Calculations on a Bi substitutional on Te (site 2 of 3) in ordered TiPtSe2.5Te1.5 in P3m1, no. 156 (1 in 9) with rVV10 yield an energy of substitution of 0.25 eV.